Relaxed structures from a DFT study of atomic H adsorbed on Si-terminated NiSi2(111) precovered with 5.2 Cl per nm²

They can include metastable forms and reference structures, such as a clean host or a free molecule. Learned potentials proposed many of the starting structures, and made any amorphous part.

A slab (Cl6HNi36Si72), relaxed in rev-vdW-DF2 with the first 54 atoms held:
115
Lattice="11.5344 0 0 -5.7672 9.9891 0 0 0 27.5" pbc="T T F"
Si 0 2.22 6
Si 3.845 2.22 6
Si 7.69 2.22 6
Si -1.922 5.55 6
Si 1.922 5.55 6
Si 5.767 5.55 6
Si -3.845 8.879 6
Si 0 8.879 6
Si 3.845 8.879 6
Ni 1.922 1.11 6.785
Ni 5.767 1.11 6.785
Ni 9.612 1.11 6.785
Ni 0 4.44 6.785
Ni 3.845 4.44 6.785
Ni 7.69 4.44 6.785
Ni -1.922 7.769 6.785
Ni 1.922 7.769 6.785
Ni 5.767 7.769 6.785
Si 0 0 7.57
Si 3.845 0 7.57
Si 7.69 0 7.57
Si -1.922 3.33 7.57
Si 1.922 3.33 7.57
Si 5.767 3.33 7.57
Si -3.845 6.659 7.57
Si 0 6.659 7.57
Si 3.845 6.659 7.57
Si 1.922 1.11 9.139
Si 5.767 1.11 9.139
Si 9.612 1.11 9.139
Si 0 4.44 9.139
Si 3.845 4.44 9.139
Si 7.69 4.44 9.139
Si -1.922 7.769 9.139
Si 1.922 7.769 9.139
Si 5.767 7.769 9.139
Ni 0 0 9.924
Ni 3.845 0 9.924
Ni 7.69 0 9.924
Ni -1.922 3.33 9.924
Ni 1.922 3.33 9.924
Ni 5.767 3.33 9.924
Ni -3.845 6.659 9.924
Ni 0 6.659 9.924
Ni 3.845 6.659 9.924
Si 0 2.22 10.709
Si 3.845 2.22 10.709
Si 7.69 2.22 10.709
Si -1.922 5.55 10.709
Si 1.922 5.55 10.709
Si 5.767 5.55 10.709
Si -3.845 8.879 10.709
Si 0 8.879 10.709
Si 3.845 8.879 10.709
Si -1.892 3.31 12.294
Si 1.951 3.311 12.295
Si 5.797 3.312 12.287
Si -3.816 6.642 12.293
Si 0.031 6.641 12.302
Si 3.875 6.644 12.295
Si -5.737 9.972 12.281
Si -1.893 9.973 12.293
Si 1.955 9.972 12.294
Ni 0.031 2.19 13.03
Ni 3.873 2.202 13.032
Ni 7.723 2.2 13.032
Ni -1.891 5.531 13.045
Ni 1.954 5.531 13.047
Ni 5.797 5.534 13.032
Ni -3.821 8.865 13.029
Ni 0.032 8.861 13.045
Ni 3.886 8.866 13.03
Si 5.799 1.096 13.843
Si 0.031 4.407 13.814
Si 3.881 4.418 13.844
Si 7.718 4.418 13.843
Si -1.902 7.757 13.81
Si 1.966 7.759 13.814
Si 1.96 1.094 13.852
Si 9.64 1.093 13.853
Si 5.8 7.745 13.852
Si 0.056 2.176 15.476
Si 3.903 2.19 15.476
Si 7.744 2.188 15.475
Si -1.865 5.516 15.527
Si 1.978 5.517 15.534
Si 5.822 5.513 15.476
Si 0.058 8.845 15.527
Si -3.801 8.853 15.474
Si 3.911 8.852 15.476
Ni 1.979 1.077 16.115
Ni 5.825 1.083 16.104
Ni 9.671 1.076 16.114
Ni 0.056 4.389 16.057
Ni 3.906 4.404 16.106
Ni 7.742 4.403 16.104
Ni -1.881 7.745 16.051
Ni 1.994 7.745 16.057
Ni 5.824 7.736 16.115
Si 5.822 3.297 16.941
Si 0.055 6.627 16.913
Si -5.711 9.956 16.95
Si -1.866 3.293 16.971
Si 1.976 3.292 16.97
Si -3.791 6.631 16.966
Si 3.904 6.631 16.969
Si -1.871 9.956 16.966
Si 1.982 9.958 16.971
H 0.05 6.63 18.413
Cl 1.96 3.337 19.049
Cl -3.731 6.626 19.045
Cl 3.856 6.622 19.049
Cl -1.837 9.905 19.045
Cl -1.844 3.336 19.05
Cl 1.956 9.917 19.05

A slab (Cl6HNi36Si72), relaxed in rev-vdW-DF2 with the first 54 atoms held:
115
Lattice="11.5344 0 0 -5.7672 9.9891 0 0 0 27.5" pbc="T T F"
Si 0 2.22 6
Si 3.845 2.22 6
Si 7.69 2.22 6
Si -1.922 5.55 6
Si 1.922 5.55 6
Si 5.767 5.55 6
Si -3.845 8.879 6
Si 0 8.879 6
Si 3.845 8.879 6
Ni 1.922 1.11 6.785
Ni 5.767 1.11 6.785
Ni 9.612 1.11 6.785
Ni 0 4.44 6.785
Ni 3.845 4.44 6.785
Ni 7.69 4.44 6.785
Ni -1.922 7.769 6.785
Ni 1.922 7.769 6.785
Ni 5.767 7.769 6.785
Si 0 0 7.57
Si 3.845 0 7.57
Si 7.69 0 7.57
Si -1.922 3.33 7.57
Si 1.922 3.33 7.57
Si 5.767 3.33 7.57
Si -3.845 6.659 7.57
Si 0 6.659 7.57
Si 3.845 6.659 7.57
Si 1.922 1.11 9.139
Si 5.767 1.11 9.139
Si 9.612 1.11 9.139
Si 0 4.44 9.139
Si 3.845 4.44 9.139
Si 7.69 4.44 9.139
Si -1.922 7.769 9.139
Si 1.922 7.769 9.139
Si 5.767 7.769 9.139
Ni 0 0 9.924
Ni 3.845 0 9.924
Ni 7.69 0 9.924
Ni -1.922 3.33 9.924
Ni 1.922 3.33 9.924
Ni 5.767 3.33 9.924
Ni -3.845 6.659 9.924
Ni 0 6.659 9.924
Ni 3.845 6.659 9.924
Si 0 2.22 10.709
Si 3.845 2.22 10.709
Si 7.69 2.22 10.709
Si -1.922 5.55 10.709
Si 1.922 5.55 10.709
Si 5.767 5.55 10.709
Si -3.845 8.879 10.709
Si 0 8.879 10.709
Si 3.845 8.879 10.709
Si -1.893 3.314 12.301
Si 1.953 3.311 12.291
Si 5.795 3.308 12.298
Si -3.812 6.643 12.296
Si 0.032 6.641 12.281
Si 3.874 6.638 12.298
Si -5.737 9.97 12.303
Si -1.891 9.969 12.282
Si 1.948 9.966 12.294
Ni 0.037 2.206 13.039
Ni 3.876 2.197 13.029
Ni 7.714 2.194 13.047
Ni -1.883 5.538 13.034
Ni 1.953 5.528 13.027
Ni 5.796 5.526 13.031
Ni -3.805 8.864 13.035
Ni 0.028 8.855 13.039
Ni 3.869 8.854 13.048
Si 1.957 1.092 13.849
Si 5.792 1.085 13.837
Si 9.647 1.092 13.798
Si 0.035 4.423 13.848
Si 3.871 4.415 13.834
Si 7.727 4.428 13.821
Si 1.947 7.742 13.838
Si 5.809 7.749 13.822
Si -1.892 7.748 13.863
Si 0.069 2.193 15.516
Si 3.896 2.186 15.471
Si 7.739 2.178 15.527
Si -1.866 5.523 15.476
Si 1.978 5.511 15.472
Si 5.821 5.514 15.524
Si -3.782 8.843 15.479
Si 0.049 8.841 15.458
Si 3.892 8.842 15.529
Ni 9.681 1.083 16.038
Ni 1.987 1.073 16.113
Ni 5.808 1.067 16.099
Ni 0.058 4.414 16.113
Ni 3.897 4.401 16.081
Ni 7.748 4.407 16.067
Ni -1.864 7.735 16.146
Ni 1.966 7.723 16.098
Ni 5.826 7.736 16.068
Si 0.06 6.619 16.931
Si -1.872 9.965 16.93
Si 1.986 9.959 16.919
Si -1.871 3.302 16.951
Si 1.985 3.301 16.992
Si 5.819 3.3 16.967
Si -3.798 6.619 16.975
Si 3.902 6.617 16.971
Si -5.71 9.95 16.952
H 7.844 0.025 18.416
Cl 9.637 3.224 19.026
Cl 5.844 3.252 19.044
Cl 3.871 6.67 19.048
Cl 5.741 9.967 19.027
Cl 1.964 3.294 19.071
Cl -3.791 6.624 19.053

A slab (Cl6HNi36Si72), relaxed in rev-vdW-DF2 with the first 54 atoms held:
115
Lattice="11.5344 0 0 -5.7672 9.9891 0 0 0 27.5" pbc="T T F"
Si 0 2.22 6
Si 3.845 2.22 6
Si 7.69 2.22 6
Si -1.922 5.55 6
Si 1.922 5.55 6
Si 5.767 5.55 6
Si -3.845 8.879 6
Si 0 8.879 6
Si 3.845 8.879 6
Ni 1.922 1.11 6.785
Ni 5.767 1.11 6.785
Ni 9.612 1.11 6.785
Ni 0 4.44 6.785
Ni 3.845 4.44 6.785
Ni 7.69 4.44 6.785
Ni -1.922 7.769 6.785
Ni 1.922 7.769 6.785
Ni 5.767 7.769 6.785
Si 0 0 7.57
Si 3.845 0 7.57
Si 7.69 0 7.57
Si -1.922 3.33 7.57
Si 1.922 3.33 7.57
Si 5.767 3.33 7.57
Si -3.845 6.659 7.57
Si 0 6.659 7.57
Si 3.845 6.659 7.57
Si 1.922 1.11 9.139
Si 5.767 1.11 9.139
Si 9.612 1.11 9.139
Si 0 4.44 9.139
Si 3.845 4.44 9.139
Si 7.69 4.44 9.139
Si -1.922 7.769 9.139
Si 1.922 7.769 9.139
Si 5.767 7.769 9.139
Ni 0 0 9.924
Ni 3.845 0 9.924
Ni 7.69 0 9.924
Ni -1.922 3.33 9.924
Ni 1.922 3.33 9.924
Ni 5.767 3.33 9.924
Ni -3.845 6.659 9.924
Ni 0 6.659 9.924
Ni 3.845 6.659 9.924
Si 0 2.22 10.709
Si 3.845 2.22 10.709
Si 7.69 2.22 10.709
Si -1.922 5.55 10.709
Si 1.922 5.55 10.709
Si 5.767 5.55 10.709
Si -3.845 8.879 10.709
Si 0 8.879 10.709
Si 3.845 8.879 10.709
Si -1.889 3.314 12.296
Si 1.95 3.311 12.287
Si 5.795 3.31 12.284
Si -3.814 6.637 12.283
Si 0.028 6.647 12.275
Si 3.873 6.637 12.294
Si -5.739 9.976 12.31
Si -1.901 9.97 12.275
Si 1.954 9.974 12.294
Ni 3.873 2.197 13.03
Ni 7.717 2.206 13.039
Ni 1.943 5.529 13.043
Ni 5.799 5.526 13.032
Ni -3.81 8.85 13.044
Ni 3.87 8.848 13.047
Ni 0.024 8.869 13.028
Ni 0.038 2.219 13.071
Ni -1.879 5.535 13.055
Si 1.959 1.083 13.849
Si 5.796 1.099 13.839
Si 9.639 1.089 13.819
Si 3.878 4.416 13.833
Si 7.721 4.423 13.842
Si 1.942 7.749 13.843
Si 0.033 4.427 13.894
Si 5.798 7.742 13.851
Si -1.887 7.752 13.866
Si -1.869 5.529 15.449
Si 0.038 8.892 15.415
Si 3.895 2.185 15.462
Si 7.731 2.188 15.507
Si 1.971 5.515 15.457
Si 5.816 5.507 15.472
Si -3.778 8.825 15.461
Si 3.887 8.825 15.528
Si 0.059 2.177 15.551
Ni 1.986 1.05 16.111
Ni 5.811 1.091 16.111
Ni 9.656 1.06 16.063
Ni 3.887 4.407 16.082
Ni 7.752 4.417 16.108
Ni 1.938 7.723 16.111
Ni 5.825 7.724 16.117
Ni 0.052 4.4 16.215
Ni -1.848 7.727 16.175
Si -3.815 6.616 16.933
Si 0.063 6.695 16.927
Si -1.863 9.973 16.93
Si 2.023 3.257 16.984
Si 5.807 3.311 16.987
Si 9.628 3.251 16.96
Si 3.891 6.611 16.983
Si -5.72 9.942 16.968
Si 1.966 9.956 16.968
H 0.059 5.202 17.656
Cl 9.632 3.26 19.038
Cl -5.739 9.96 19.046
Cl 1.954 9.959 19.047
Cl 1.977 3.243 19.064
Cl 5.832 3.321 19.066
Cl 3.846 6.652 19.061
